According to r²SCAN+rVV10, Hg<sub>2</sub>InGa<sub>3</sub>Te<sub>8</sub> in No. 5 has a formation energy per atom of -0.36 eV per atom.